First-principles data

tetragonal samarium orthoarsenate (SmAsO4) [I41/a] by DFT-HSE06 (remark: 4f levels left out) => calculated band gap Eg 6.4 eV
PmRu2CP [Cmcm] by PBEsol, at 300 K with vibrations => vibrationally corrected PBEsol equilibrium volume at room temperature 14.83 A^3/atom
Cs2MgI2Cl2 [I4/mmm] by r2SCAN+rVV10 with independent particles and G0W0's gap => electronic contribution to the relative permittivity at the independent-particle level 2.92, Abbe coefficient 48.1, spread in the absorption edge across light polarizations 0.13 eV, linear absorption coefficient at a wavelength of 230 nm 0.00 per μm
tetragonal SnLiSe2 [I41/amd] by r2SCAN+rVV10 => volume 22 A^3/atom